| compound | symmetry | system | theory | surface formation energy [J/m^2] |
|---|---|---|---|---|
| FeRu2Ta | #225 | (110) facet, 6.5 Å thick layer | r²SCAN | 2.77 |
| Ti4Rh5Al | P4/mmm | (110) surface, 8.2 Å film | r²SCAN | 2.10 |
| InAu4Pd | #12 | (100) facet, 13.0 Å thick layer | PET-MAD-S 1.6 (machine-learned potential) | 1.05 |
| PbZnF6 | #148 | (11-20) facet, 13.1 Å thick layer | PET-MAD-S 1.6 (machine-learned potential) | 0.65 |